Calculated properties

With r²SCAN, we obtain for Ga₂In₂NSb₃ (P3m1) a density ρ of 5.661 g/cm³, a nearest-neighbor distance averaged over all atoms of 2.516 Å, a cell parameter a of 4.233 Å, a unit-cell edge length c of 14.14 Å and an avg. NN distance at the N site (4 neighbors) of 2.389 Å.
Calculations on the Cu-In-Sn compound CuInSn (R3̄m) with r²SCAN yield a density ρ of 7.696 g/cm³, a nearest-neighbor distance averaged over all atoms of 2.731 Å, a cell parameter a of 4.493 Å, a unit-cell edge length c of 22.00 Å and a minimum pair distance r_min around Sn sites of 2.723 Å.
Calculations on NbIrCu4 (F-43m) with r²SCAN yield a density ρ of 11.82 g/cm³, a nearest-neighbor distance averaged over all atoms of 2.506 Å, a cell parameter a of 6.717 Å and an avg. NN distance at the Ir site (16 neighbors) of 2.815 Å.
With r²SCAN, we obtain for Ca₃AlGaAs₄ (calcium aluminum gallium arsenide) (C2) a density ρ of 3.935 g/cm³, a nearest-neighbor distance averaged over all atoms of 2.609 Å, a cell parameter a of 12.99 Å, a length of lattice vector b of 10.13 Å, a unit-cell edge length c of 6.632 Å and a conventional-cell β of 91.11 °.